Computed values

* Al (Fm-3m, no. 225), in shear on (110) along [001], other stresses relaxed: r²SCAN distance between the Al-Al neighbours that the load stretches most (at 0% shear strain) 2.820 Å, distance between the Al-Al neighbours that the load stretches most (at 1.4% shear strain) 2.834 Å, distance between the Al-Al neighbours that the load stretches most (at 3.5% shear strain) 2.857 Å, distance between the Al-Al neighbours that the load stretches most (at 7% shear strain) 2.896 Å, distance between the Al-Al neighbours that the load stretches most (at 10.5% shear strain) 2.939 Å, distance between the Al-Al neighbours that the load stretches most (at 14% shear strain) 2.985 Å